Task: estimate the SevenNet-l3i5 (machine-learned potential) result for HfTaF6 (space group Fm-3m) (in the unit cell of HfVF6).
Answer: softest optical mode frequency at q = 0 (negative if unstable) -69.28 1/cm

Q: What does SevenNet-l3i5 (machine-learned potential) give for Mo3W3Pt2 (space group R32) (in the unit cell of Ta3Mo3Pt2)?
A: The softest optical mode frequency at q = 0 (negative if unstable) is 50.41 1/cm.